Computed values

hydroxylated MgO(111), with 13.1 bridging OH per nm², etch step *Mg + *OH + HCl(g) → *Mg-Cl + H2O(g) (HCl turning OH into H2O), 0.91 nm² cell by r²SCAN+rVV10 => bond length d_Mg–Cl in the product for the bond formed in the reaction 2.62 Å